Q: What does DFT-HSE06 give for Ga4SiO8 (001) (#12) (d_slab = 15.1 Å)?
A: The specific surface energy is 1.46 J/m^2.

Task: estimate the DFT-HSE06 result for the (110) surface of TaNb4CN4 (I4mm) (8.8 Å film) (remark: doubtful: it includes the strain energy of another functional's geometry).
Answer: specific surface energy 1.40 J/m^2

Q: What does DFT-r2SCAN give for B5P2AsSb2 (100) (#5) (d_slab = 3.8 Å)?
A: The specific surface energy is 1.61 J/m^2.

Q: What does LDA (VWN) give for Sn5In (010) (#65) (d_slab = 21.6 Å) (remark: doubtful: it includes the strain energy of another functional's geometry)?
A: The specific surface energy is 0.66 J/m^2.

Task: estimate the r2SCAN+D3(BJ)-ATM result for IrCaO4 (010) (#14) (d_slab = 7.7 Å) (remark: doubtful: it includes the strain energy of another functional's geometry).
Answer: specific surface energy 0.93 J/m^2

Q: What does HISS give for CuYP (11-20) (#187) (d_slab = 9.7 Å) (remark: doubtful: it includes the strain energy of another functional's geometry)?
A: The specific surface energy is 1.56 J/m^2.

Q: What does DFT (LDA) give for YLa5As6 (010) (#12) (d_slab = 6.4 Å) (remark: doubtful: it includes the strain energy of another functional's geometry)?
A: The specific surface energy is 1.39 J/m^2.

Q: What does r2SCAN-L give for Nb3Si2 (100) (#127) (d_slab = 13.4 Å) (remark: doubtful: it includes the strain energy of another functional's geometry)?
A: The specific surface energy is 2.40 J/m^2.

Task: estimate the DFT-r2SCAN result for ZnBaGe (11-20) (#194) (d_slab = 6.6 Å).
Answer: specific surface energy 0.84 J/m^2

Q: What does DFT-PBEsol give for SnPtMg2 (0001) (#194) (d_slab = 4.2 Å)?
A: The specific surface energy is 1.01 J/m^2.

Task: estimate the N12 result for BiCuBaSe3 (010) (#11) (d_slab = 4.2 Å) (remark: doubtful: it includes the strain energy of another functional's geometry).
Answer: specific surface energy 0.28 J/m^2

Q: What does PET-OMat-S (machine-learned potential) give for the (101) facet of hafnium diantimonide (HfSb2) (#140) (d_slab = 6.8 Å)?
A: The specific surface energy is 0.61 J/m^2.